DFT results

## an O vacancy near the interface of amorphous Al2O3 on amorphous InGaZn4O7, 5.0 Å into the amorphous InGaZn4O7 from interface 2, at a site bonded to 1 Ga + 3 In + 1 Zn, Fermi level at the VBM of amorphous InGaZn4O7, against O2 molecules
HSE06 results
remark: one site in one model; not checked against measurements
E^f (q = +1): 0.82 eV
E^f (q = 0): 3.11 eV

## clean Rh(111) surface, Cl atom (bonded to Ti, and to Rh of the surface; one of 2 alike) of intact adsorbed TiCl4, coverage 1.01 per nm²
PBEsol ΔSCF on r²SCAN+rVV10 geometries results
remark: its lab check passed, but had no case like this
Cl 2p3/2 core-level binding energy (CLBE, Fermi-level reference, aligned to one measured peak): 198.41 eV

## the Al adatom on Al/Sc-terminated C15 Al2Sc(110), ideal cut, lowest-energy termination
r2SCAN results
remark: not checked against measurements; uses lower magnetic states in which it wasn't relaxed; this ideal face wouldn't be stable in equilibrium
effective formation energy at 300 °C relative to the stoichiometric bulk crystal: -0.10 eV

## 1T-HfS2, C interstitial defect
r²SCAN+rVV10 with HSE06 band edges results
remark: a lower state may be missing; a charge may not be stable
ZPL (h⁺ capture at q = -1): 0.96 eV
relaxation energy for hole capture in charge state -1: 0.63 eV
mean phonon energy of the q → q + 1 hole-capture transition with q = -1: 40 meV
classical activation energy for non-radiative capture of a hole by the defect with charge -1: 0.05 eV

## wurtzite ZnO alloyed with Mg at 16.7% of the cation sites, (0001) film at +3% biaxial strain, one quasi-random Zn40Mg8O48 cell, single domain
LDA results
remark: the same calculation in r2SCAN+rVV10 missed its lab check
piezoelectric modulus d33,f of a laterally clamped film along the surface normal: 12.98 pm/V

## bulk HfO2 (space group P21/c), etch reaction HfO2(s) + 4 Htfac(g) → Hf(tfac)4(g) + 2 H2O(g) (tfac = trifluoroacetylacetonate)
RPBE//r²SCAN+rVV10 results
remark: only r2SCAN+rVV10 has a lab check's verdict
total reaction energy per atom removed: 0.26 eV

## gas-phase ion-pair formation e⁻ + WF5(NEtMe) → WF4(NEtMe)⁺ + F⁻ + e⁻
r²SCAN-D4//ωB97X-D3(BJ) results
remark: not checked against measurements
thermodynamic energy threshold E_thr at 0 K: 8.91 eV

## Ta2Si (space group I4/mcm), jump of one host Si atom into a neighboring Si vacancy, 2.53 Å jump with fractional vector 0, 0, 0.5
RPBE + a wind-force scattering model results
remark: the same calculation in r2SCAN missed its lab check; the calculated sign isn't robust; its sign is often wrong in transition metals
wind effective valence times resistivity, K, with the current parallel to the atomic jump (negative sign for a wind force along the electron flow): -4 micro-ohm cm

## gas-phase reaction cyclo[C(CH2CH3)CH2CH2CH2CH2CH] → cyclo[C(CH2CH3)CHCH2CH2CHCH] + H2
transition-state theory on PBE0-D3(BJ) with Lindemann falloff results
remark: the same calculation in ωB97M-V missed its lab check on main-group rates
log10 of the first-order rate constant in s⁻¹ at 300 °C under 100 Pa of N2: -9.6

## H2O2 on an isolated monolayer of WSe2, coverage 0.66 per nm², intact
HSE06-D3//r²SCAN+rVV10 results
remark: not checked against measurements
Ead (negative values indicate attraction to the surface): -0.25 eV

## HfF4(100) slab, reaction Hf(py)* + pyridine(g) → Hf(py)2* (py = pyridine) at a top Hf atom (originally bonded to 6 F), 1.52 nm² cell
r²SCAN+rVV10 results
remark: not checked against measurements; a state may be metastable
ΔE_rxn for the ligand-uptake step: -1.08 eV

## beta-Si3N4, Ti interstitial defect
DD-RSH-CAM results
remark: a lower state may be missing; less sure for a partly filled d or f shell; the carriers may be the host's own; a charge may not be stable; this method missed its lab check
triple donor level (+3/+2) above Ev: 0.36 eV
triple donor level (+3/+2) below Ec: 6.53 eV
transition level (0/-4) above Ev: 6.32 eV
transition level (0/-4) below Ec: 0.56 eV